Simulation summary

- gaseous GeMe3(dmae), name: (2-dimethylaminoethoxy)trimethylgermane: binary-encounter-Bethe (BEB) theory on Hartree-Fock orbitals with an ωB97M-V threshold (remark: not checked against measurements) total ionisation cross section σ_ion for 70 eV electrons 25.9 Å², total ionisation cross section σ_ion for 100 eV electrons 25.4 Å², total ionisation cross section σ_ion for 200 eV electrons 20.3 Å², total ionisation cross section σ_ion for 500 eV electrons 11.9 Å², total ionisation cross section σ_ion for 1000 eV electrons 7.21 Å²
- gaseous GeMe3(NHtBu), name: (tert-butylamino)trimethylgermane: binary-encounter-Bethe (BEB) theory on Hartree-Fock orbitals with an ωB97M-V threshold (remark: not checked against measurements) total ionisation cross section σ_ion for 70 eV electrons 25.0 Å², total ionisation cross section σ_ion for 100 eV electrons 24.3 Å², total ionisation cross section σ_ion for 200 eV electrons 19.1 Å², total ionisation cross section σ_ion for 500 eV electrons 11.1 Å², total ionisation cross section σ_ion for 1000 eV electrons 6.70 Å²
- gaseous Mn(OH)(CO)3, name: tricarbonyl(hydroxo)manganese: binary-encounter-Bethe (BEB) theory on Hartree-Fock orbitals with an ωB97M-V threshold (remark: not checked against measurements; its ionization threshold is unsure; Hartree-Fock's electronic state may differ from DFT's) total ionisation cross section σ_ion for 70 eV electrons 11.6 Å², total ionisation cross section σ_ion for 100 eV electrons 12.2 Å², total ionisation cross section σ_ion for 200 eV electrons 11.0 Å², total ionisation cross section σ_ion for 500 eV electrons 7.12 Å², total ionisation cross section σ_ion for 1000 eV electrons 4.50 Å²
- gaseous CoCl2(NH3), name: amminedichlorocobalt: binary-encounter-Bethe (BEB) theory on Hartree-Fock orbitals with an ωB97M-V threshold (remark: not checked against measurements; Hartree-Fock's electronic state may differ from DFT's) total ionisation cross section σ_ion for 70 eV electrons 12.2 Å², total ionisation cross section σ_ion for 100 eV electrons 11.9 Å², total ionisation cross section σ_ion for 200 eV electrons 9.72 Å², total ionisation cross section σ_ion for 500 eV electrons 5.92 Å², total ionisation cross section σ_ion for 1000 eV electrons 3.67 Å²
- gaseous InH2(SiMe3), name: dihydrido(trimethylsilyl)indium: binary-encounter-Bethe (BEB) theory on Hartree-Fock orbitals with an ωB97M-V threshold (remark: not checked against measurements) total ionisation cross section σ_ion for 70 eV electrons 17.0 Å², total ionisation cross section σ_ion for 100 eV electrons 16.3 Å², total ionisation cross section σ_ion for 200 eV electrons 12.8 Å², total ionisation cross section σ_ion for 500 eV electrons 7.51 Å², total ionisation cross section σ_ion for 1000 eV electrons 4.57 Å²
- gaseous PhPO3H2, name: phenylphosphonic acid: binary-encounter-Bethe (BEB) theory on Hartree-Fock orbitals with an ωB97M-V threshold (remark: not checked against measurements) total ionisation cross section σ_ion for 70 eV electrons 18.5 Å², total ionisation cross section σ_ion for 100 eV electrons 18.5 Å², total ionisation cross section σ_ion for 200 eV electrons 15.2 Å², total ionisation cross section σ_ion for 500 eV electrons 9.21 Å², total ionisation cross section σ_ion for 1000 eV electrons 5.65 Å²
- gaseous RuH2(CO), name: carbonyldihydridoruthenium: binary-encounter-Bethe (BEB) theory on Hartree-Fock orbitals with an ωB97M-V threshold (remark: not checked against measurements; Hartree-Fock's electronic state may differ from DFT's) total ionisation cross section σ_ion for 70 eV electrons 9.54 Å², total ionisation cross section σ_ion for 100 eV electrons 9.42 Å², total ionisation cross section σ_ion for 200 eV electrons 7.73 Å², total ionisation cross section σ_ion for 500 eV electrons 4.69 Å², total ionisation cross section σ_ion for 1000 eV electrons 2.89 Å²
- gaseous AsH2, name: arsenic dihydride: binary-encounter-Bethe (BEB) theory on Hartree-Fock orbitals with an ωB97M-V threshold (remark: not checked against measurements) total ionisation cross section σ_ion for 70 eV electrons 4.97 Å², total ionisation cross section σ_ion for 100 eV electrons 4.53 Å², total ionisation cross section σ_ion for 200 eV electrons 3.27 Å², total ionisation cross section σ_ion for 500 eV electrons 1.78 Å², total ionisation cross section σ_ion for 1000 eV electrons 1.05 Å²
- gaseous NMe3, name: trimethylamine: binary-encounter-Bethe (BEB) theory on Hartree-Fock orbitals with an ωB97M-V threshold (remark: not checked against measurements) total ionisation cross section σ_ion for 70 eV electrons 10.8 Å², total ionisation cross section σ_ion for 100 eV electrons 10.6 Å², total ionisation cross section σ_ion for 200 eV electrons 8.42 Å², total ionisation cross section σ_ion for 500 eV electrons 4.95 Å², total ionisation cross section σ_ion for 1000 eV electrons 3.00 Å²
- gaseous SnMe3(NSi2H6), name: (disilylamido)trimethyltin: binary-encounter-Bethe (BEB) theory on Hartree-Fock orbitals with an ωB97M-V threshold (remark: not checked against measurements) total ionisation cross section σ_ion for 70 eV electrons 22.4 Å², total ionisation cross section σ_ion for 100 eV electrons 21.3 Å², total ionisation cross section σ_ion for 200 eV electrons 16.3 Å², total ionisation cross section σ_ion for 500 eV electrons 9.31 Å², total ionisation cross section σ_ion for 1000 eV electrons 5.57 Å²
- gaseous LuI3, name: lutetium triiodide: binary-encounter-Bethe (BEB) theory on Hartree-Fock orbitals with an ωB97M-V threshold (remark: not checked against measurements; Hartree-Fock's electronic state may differ from DFT's) total ionisation cross section σ_ion for 70 eV electrons 18.5 Å², total ionisation cross section σ_ion for 100 eV electrons 17.1 Å², total ionisation cross section σ_ion for 200 eV electrons 12.8 Å², total ionisation cross section σ_ion for 500 eV electrons 7.38 Å², total ionisation cross section σ_ion for 1000 eV electrons 4.56 Å²
- gaseous SiFClBr, name: bromochlorofluorosilyl radical: binary-encounter-Bethe (BEB) theory on Hartree-Fock orbitals with an ωB97M-V threshold (remark: not checked against measurements) total ionisation cross section σ_ion for 70 eV electrons 10.1 Å², total ionisation cross section σ_ion for 100 eV electrons 9.76 Å², total ionisation cross section σ_ion for 200 eV electrons 7.68 Å², total ionisation cross section σ_ion for 500 eV electrons 4.49 Å², total ionisation cross section σ_ion for 1000 eV electrons 2.72 Å²
- gaseous Ir(NH2), name: amidoiridium: binary-encounter-Bethe (BEB) theory on Hartree-Fock orbitals with an ωB97M-V threshold (remark: not checked against measurements; its ionization threshold is unsure; Hartree-Fock's electronic state may differ from DFT's) total ionisation cross section σ_ion for 70 eV electrons 9.20 Å², total ionisation cross section σ_ion for 100 eV electrons 8.91 Å², total ionisation cross section σ_ion for 200 eV electrons 7.12 Å², total ionisation cross section σ_ion for 500 eV electrons 4.23 Å², total ionisation cross section σ_ion for 1000 eV electrons 2.58 Å²
- gaseous ReH4, name: rhenium tetrahydride: binary-encounter-Bethe (BEB) theory on Hartree-Fock orbitals with an ωB97M-V threshold (remark: not checked against measurements; Hartree-Fock's electronic state may differ from DFT's) total ionisation cross section σ_ion for 70 eV electrons 7.42 Å², total ionisation cross section σ_ion for 100 eV electrons 7.07 Å², total ionisation cross section σ_ion for 200 eV electrons 5.50 Å², total ionisation cross section σ_ion for 500 eV electrons 3.19 Å², total ionisation cross section σ_ion for 1000 eV electrons 1.93 Å²
- gaseous NS, name: nitrogen monosulfide: binary-encounter-Bethe (BEB) theory on Hartree-Fock orbitals with an ωB97M-V threshold (remark: not checked against measurements) total ionisation cross section σ_ion for 70 eV electrons 4.65 Å², total ionisation cross section σ_ion for 100 eV electrons 4.52 Å², total ionisation cross section σ_ion for 200 eV electrons 3.58 Å², total ionisation cross section σ_ion for 500 eV electrons 2.09 Å², total ionisation cross section σ_ion for 1000 eV electrons 1.27 Å²
- gaseous SH(OiPr), name: hydrido(isopropoxo)sulfur: binary-encounter-Bethe (BEB) theory on Hartree-Fock orbitals with an ωB97M-V threshold (remark: not checked against measurements) total ionisation cross section σ_ion for 70 eV electrons 12.9 Å², total ionisation cross section σ_ion for 100 eV electrons 12.6 Å², total ionisation cross section σ_ion for 200 eV electrons 10.1 Å², total ionisation cross section σ_ion for 500 eV electrons 5.94 Å², total ionisation cross section σ_ion for 1000 eV electrons 3.60 Å²